Formula	Symmetry	System	Theory	Remark	Result
N$_6$Zn	No. 14	+1% biaxial strain in the (100) plane	rVV10	-	mean atomic volume 14.1 Å^3/atom
BiS$_3$Sc	No. 161	+1.6% uniaxial strain along [1-100], other dimensions held	r²SCAN	-	energy difference ΔE with respect to the unstrained lattice 1.848 meV atom⁻¹; uniaxial stress (tension positive) 1.511 GPa
Ca$_2$O$_4$Si	No. 55	-	vdW-DF3-opt1	-	average electron effective mass 0.50 m_e
AsBSi$_2$	No. 122	-	revM11	-	calculated minimum direct band gap 4.579 eV
Pt$_2$Te	No. 194	-	r2SCAN+rVV10	-	mean atomic volume 19.3 Å^3/atom
AgIn5S4Se4	P-42m	-	r2SCAN+D3(BJ)-ATM	-	mean atomic volume 27.0 Å^3/atom
AlAuC$_2$V$_4$	No. 187	-	MS2	doubtful: it includes the strain energy of another functional's geometry	E$_{form}$ -0.45 eV/atom
beta-CNb$_2$	No. 162	-	SOGGA11	-	mean atomic volume 14.0 Å^3/atom
AgBr$_3$I$_2$Tl$_4$	No. 12	-	rev-vdW-DF2	-	directional harmonic mean hole mass ⟨1/m$_h$*⟩⁻¹ 0.894 m_e
SrZn2AlSi	I4mm	-	PET-OMat-S (machine-learned potential)	without LO-TO splitting	maximum zone-center phonon frequency (no LO-TO splitting) 349 1/cm
Ge$_5$SSe$_2$Te$_2$	No. 160	-1% biaxial strain in the (0001) plane	r²SCAN	-	calculated band gap 0.15 eV
CaAlYZn	P4mm	-	PET-OMat-S (machine-learned potential)	-	elastic stiffness constant C$_{44}$ 41.55 GPa; VRH Poisson's ratio 0.253; v$_L$ (polycrystal) 4.691 km/s; polycrystalline transverse sound velocity 2.697 km/s; Debye temperature from elastic constants 307.9 K
O$_8$Zn$_2$Zr$_3$	No. 12	-	HSE06	without LO-TO splitting	maximum zone-center phonon frequency (no LO-TO splitting) 676 1/cm
W2IrRu	I4/mmm	-	MACE-MPA-0 (machine-learned potential)	-	shear modulus (VRH average) 172.2 GPa; E$_{VRH}$ 436.4 GPa; elastic stiffness constant C$_{11}$ 501.0 GPa; elastic stiffness constant C$_{12}$ 240.3 GPa; elastic stiffness constant C$_{13}$ 195.3 GPa; elastic stiffness constant C$_{33}$ 549.7 GPa
Be2SSe	P-4m2	at 8 GPa	PBEsol	-	calculated band gap 2.11 eV
AuCuGa$_2$Se$_4$	No. 82	-	SCAN+rVV10	-	mean atomic volume 22.7 Å^3/atom
AgRh$_2$Sn	No. 225	-	rev-vdW-DF2	-	density of states N(E) averaged over approximately E$_F$ ± 0.2 eV 0.436 states/eV per atom; mean Fermi velocity ⟨v$_F$⟩ 4.878 10⁵ m/s
GeMoO$_8$Y$_2$	No. 82	-	AM05	-	mean atomic volume 11.8 Å^3/atom
Er$_3$InO	No. 221	on the lattice of Sc3InO	r²SCAN	-	density of states N(E) averaged over approximately E$_F$ ± 0.2 eV 1.254 states/eV per atom; near-E$_F$ spin polarization -75.40 %; maximum atom-resolved spin moment 2.689 μB
AuPbAs	P3m1	-	RPA@r2SCAN	-	E$_{form}$ -0.02 eV/atom
AgGa$_2$KS$_4$	No. 121	-	r²SCAN	-	E$_{form}$ -0.81 eV/atom
Mn2GeSe4	Cmmm	on the lattice of Mn2SnSe4	optB86b-vdW	-	density of states N(E) averaged over approximately E$_F$ ± 0.2 eV 0.394 states/eV per atom; maximum atom-resolved spin moment 4.074 μB
MoO$_6$RbSe	No. 149	+1% uniaxial strain along [11-20]	PET-OMat-S (machine-learned potential)	-	energy difference ΔE with respect to the unstrained lattice 0.328 meV atom⁻¹; uniaxial stress (tension positive) 0.726 GPa
Cs$_2$Se	No. 225	-	revM11	-	calculated band gap 5.69 eV